Calculated properties

[ωB97M-V/C-PCM//B3LYP-D4] aqueous cleavage of the Zn-O bond of Zn(OH)(H2O)2-OZn(OH)(H2O)2 (a cluster model of an oxide of In, Ga, Zn or Sn, such as IGZO or ITO) by HO2⁻ (keeping its O-O bond), 1 M etchant, 3 more waters treated explicitly, bond from the metal to the incoming group forms first (remark: this method missed its lab check; the metal has fewer neighbors than in many solids, so may react far more easily than its film; the metal may hold too few waters; ωB97M-V's barriers on metals are below measured ones; forms with a further bridge, which can be much lower, were left out): Gibbs free energy of activation ΔG‡ at 25 °C for the greatest climb from the reactants or any previously reached minimum = 38.4 kJ/mol, per-bond log10 TST rate (rate in s⁻¹) for 1 M etchant at T = 25 °C = 6.1
[PBEsol ΔSCF on r2SCAN geometries] rutile titanium dioxide [P4_2/mnm], titanium vacancy paired with substitutional fluorine on the oxygen site (V_Ti–F_O), charge -3, atom: O with 2 Ti at 1.81 to 1.82 Å, 2.0 Å from the defect (remark: such values missed their lab check): O 1s BE shift vs. pristine crystal = -0.18 eV
[transition-state theory on HSE06-D3(BJ)//r2SCAN+rVV10 with a ωB97M-V cluster correction] a-SiO2 (1.4 free OH nm⁻²), etch step (*O)SiF3 + HCl(g) → *OH + SiClF3(g) (HCl breaking the last Si-O back bond; once the site has reacted with 2 HF), initial d(Si-F) = 1.56, 1.57, 1.58 Å and d(Si-O) = 1.59 Å at the reacting Si, 1.59 Å bond broken, cell area 1.45 nm² (remark: r2SCAN+rVV10 missed its lab check on barriers; one patch of a glass that a learned potential made; one site of one small amorphous model; the surface is metastable, as it has a lower form): log10 of the reaction rate per free site in s⁻¹ from the gas phase at 1 Torr and 25 °C = -17.6, log10 of the reaction rate per free site in s⁻¹ from the gas phase at 1 Torr and 250 °C = -9.3, log10 of the reaction rate per free site in s⁻¹ from the gas phase at 1 Torr and 600 °C = -4.7, common logarithm of the rate coefficient in s⁻¹ for crossing the barrier from the adsorbed state at 25 °C = -11.4, common logarithm of the rate coefficient in s⁻¹ for crossing the barrier from the adsorbed state at 250 °C = -1.8
[r2SCAN on HSE06 geometries] cubic Y2O3 [Ia-3], Ni on Y's site, charge -2, spin 1/2, on the Y site with 6 O at a mean 2.28 Å, about C1 symmetry, nucleus: Ni with 3 O at 2.01 to 2.06 Å, part of the defect and with the most spin: N↑ − N↓ in the atom's Voronoi cell = 1.010 electrons
[ωB97M-V/SMD//B3LYP-D4] the aqueous cleavage of the Ge-O bond of Ge(OH)3-OGe(OH)3 (a cluster model of GeO2) by F⁻, 1 further explicit water, etchant at 1 mol/L, associative path (remark: this method missed its lab check; with so few waters the barrier may be far off): Gibbs free energy of activation ΔG‡ at 25 °C for the greatest climb from the reactants or any previously reached minimum = 61.1 kJ/mol, per-bond log10 TST rate (rate in s⁻¹) for 1 M etchant at T = 25 °C = 2.1
[r2SCAN meta-GGA] amorphous In-Ga-Zn oxide (In:Ga:Zn = 1:4:1), 18 O atoms (those within 4 Å of the defect) at an O vacancy holding one H (charge -1; as H on metal; the missing O was bonded to 1 In and 2 Ga; nearest metals In at 1.8 Å, Ga at 1.8 Å, Ga at 2.4 Å, Ga at 3.2 Å and Ga at 3.3 Å) (remark: not checked against measurements; a learned potential made the glass; metals trap two of the electrons, and in HSE06 such forms are almost never as stable as charge +1; without the cell's charged background, about 0.2 eV higher per unit of positive charge): average initial-state O 1s BE shift vs. the same atoms in the defect-free cell = -0.06 eV
[HSE06 hybrid DFT] periclase (magnesium oxide), substitutional scandium on the magnesium site paired with substitutional fluorine on the oxygen site (Sc_Mg–F_O), lowest-energy structure taken separately for each charge (remark: the pair may not be bound; not checked against measurements): lowest eigenvalue of the elastic dipole tensor in charge state +2, with the Fermi level at the VBM (positive for lattice expansion) = 8.7 eV, intermediate principal value of the force dipole tensor (elastic dipole, positive for dilation of the crystal) in the +2 charge state, E_F at the valence band top = 8.8 eV, maximum eigenvalue of the elastic dipole tensor P_ij for q = +2 and E_F = E_VBM (positive = expansive) = 8.8 eV
[r2SCAN+rVV10] Ir(111) (clean surface), C atom (bonded to 3 H and C; one of 4 alike) of intact adsorbed SiH2(NEt2)2, adsorbate coverage of 0.63 per nm² (remark: at best metastable, as a reacted form is lower): C-H bond distance = 1.09 Å, bond distance R(C–C) = 1.52 Å, height h above the top non-H atom of the adsorbate-free slab = 3.6 Å